Simulation summary

Q³ α-cristobalite SiO2(101) surface (4.9 SiOH nm⁻²), band of the bend of OH bonded to Si (mixed with the Si-O stretch of OH bonded to Si; 2 modes per cell) at the reacting site after the step O-MoCl4* + H2O → O-MoCl3(OH)* + HCl (earlier: MoCl5 binds at O-H and loses Cl as HCl), slab model with a cell area of 1.6 nm² by DFT (PBEsol) (remark: not checked against measurements; the product may have lower forms) => out-of-plane IR intensity per cell 140 km/mol